DFT results

## HfPd2Au(1 1 0) slab in P4/mmm, 4.8 Å film
BLYP results
computed E_g: 0.0 eV

## In3GaP3Sb in Amm2
mBEEF results
computed E_g: 0.6 eV

## Ge4Se3Te in P21/m, atomically thin sheet, 1 layer
GW (G0W0 from PBEsol) results
computed E_g: 1.9 eV

## Ba2AuO2Cl in R-3m
hybrid DFT (HSE06) results
computed E_g: 3.6 eV

## Ni2Pd3AuZn6 in I4mm
DFT (LDA) results
computed E_g: 0.0 eV

## KLi2F3(1 0 0) slab in I4/mmm, 7.5 Å film
N12-SX results
computed E_g: 7.6 eV

## CuGaS2 in C2/m
DFT (LDA) results
computed E_g: 0.9 eV
expt.: CuGaS2 (chalcopyrite, I-42d): band gap = 2.44 eV

## HfTaC2 in P4/nmm, (001) surface, 9.0 Å film
HSE03 results
computed E_g: 0.0 eV